First-principles data

[r2SCAN+rVV10, from the Fermi surface] InHf₂N (P6₃/mmc): mean plasma frequency = 4.08 eV
[r2SCAN] SnCaRb₂O₄ (P2₁/m): magnetic moment = 0.00 Bohr magnetons per atom
[r2SCAN] Ag2AlBS4 (I-4): electronic dielectric constant = 6.06, frequency of the lowest-lying optic mode at the zone centre = 37 cm^-1, top of the phonon spectrum at Γ with the LO–TO correction applied = 635 cm^-1
[PBEsol] GaTlK₂Te₄ (I4̄2m): crystal density = 5.52 g/cm^3
[r2SCAN+rVV10] Tl2PdBr6 (R-3): formation energy from the elements = -0.65 eV/atom
[r2SCAN+rVV10] TaNS (Pmmn): mean atomic volume = 17.3 Å³/atom
[r2SCAN, from the optical spectrum] Al₂Ga₂Sr (I4/mmm): intraband plasma frequency = 4.37 eV
[r2SCAN] SbSO₄Cl (Cc): crystal density = 3.44 g/cm^3, cohesive energy = 3.90 eV/atom
[r2SCAN+rVV10] LiK₂P (Cmcm): magnetic moment = 0.00 Bohr magnetons per atom
[r2SCAN+rVV10] HfHg₂Cl₆ (P312): formation energy from the elements = -1.45 eV/atom
[HSE06] β-alumina (NaAl₁₁O₁₇) (remark: without LO-TO splitting): highest phonon wavenumber at q = 0 (without LO–TO splitting) = 1136 cm^-1
[HSE06] NaBiSe2 (I41/amd): computed minimum direct band gap = 1.05 eV
[r2SCAN, of the electrons alone, at long wavelengths] AgRbO (I4/mmm): n = 1.886, linear birefringence = 0.212
[r2SCAN+rVV10 with independent particles and HSE06's gap] Nb₂Hg₃O₂F₈ (Cm): independent-particle electronic dielectric constant = 4.80, polarization anisotropy of the absorption onset = 1.93 eV, photovoltaic efficiency limit for an absorber thickness of 500 nm = 17.8 %, optical absorption coefficient α at 589 nm = 0.00 per μm
[r2SCAN] TiThO₄ (I4₁/a): magnetic moment = 0.00 Bohr magnetons per atom
[r2SCAN] K2ZrPd2 (P4/nmm): mean atomic volume = 40.4 Å³/atom
[r2SCAN+rVV10] Li3H2 (P-3m1): smallest eigenvalue of the plasma frequency tensor = 2.27 eV, solar-weighted absorptance of a planar surface = 52 %, −ε′/ε″ (633 nm) = 0.00, reflectance at 633 nm = 52 %
[r2SCAN] PbCl2 (Fm-3m): magnetic moment = 0.00 Bohr magnetons per atom
[r2SCAN] Ca₂SbO₆H₃ (Cm): magnetic moment = 0.00 Bohr magnetons per atom
[r2SCAN+rVV10] ZrYSb (I4/mmm): crystal density = 6.64 g/cm^3, energy above the convex hull of competing phases = 13 meV per atom, cohesive energy = 5.31 eV/atom, Fermi-level density of states = 0.94 per eV per atom
[r2SCAN] Th₂AsO₅F (P1̄): electronic dielectric constant = 3.66
[DD-r2SCANH with spin-orbit coupling] RaC₄O₄ (I4₁/a): excess of the smallest direct bandgap over the fundamental bandgap at the DD-r2SCANH level = 0.00 eV
[anisotropic Eliashberg theory in PBEsol] Nb3ReOs2 (P-3m1): critical temperature within the anisotropic Migdal–Eliashberg formalism = 15.8 K
[r2SCAN with independent particles and HSE06's gap, where absorption reaches 1 per μm] delafossite copper scandium oxide (R3̄m) (remark: by direct transitions alone, 0.05 eV above the indirect gap): absorption onset (α = 1 μm⁻¹) = 3.65 eV
[r2SCAN+rVV10, averaged at 300 K] Mn₂RbPSe (I4mm): average hole effective mass = 0.50 m_0
[r2SCAN] K₂Cs (P6₃/mmc): mean atomic volume = 90.5 Å³/atom
[r2SCAN] CuLi₂Sb (F4̄3m): computed minimum direct band gap = 1.44 eV
[r2SCAN] NbBiSe₂ (P6₃/mmc): crystal density = 7.81 g/cm^3, energy above the convex hull of competing phases = 17 meV per atom, cohesive energy = 4.18 eV/atom, Fermi-level density of states = 0.26 per eV per atom
[r2SCAN] cubic CaZrF6 (Fm-3m): mean atomic volume = 19.4 Å³/atom
[r2SCAN] Fe₄ScSi₂ (Pnnm), NM calculation: crystal density = 6.30 g/cm^3, cohesive energy = 4.71 eV/atom, Fermi-level density of states = 1.45 per eV per atom
[HSE06] AgMoO₆As (P2₁2₁2₁): computed minimum direct band gap = 3.39 eV
[r2SCAN] Ag₂Na (Fd3̄m): electrical resistivity at 300 K = 6.1 μΩ cm